DFT results

r2SCAN gives O at the (21-31) twin boundary in hcp Ru (interstitial, 3.21 solute atoms per nm²) a shortest oxygen-ruthenium distance of 1.98 Å, a Bader charge qB of the O impurity of -0.99 e and a GB expansion along the plane normal, referenced to the clean GB of 0.17 Å.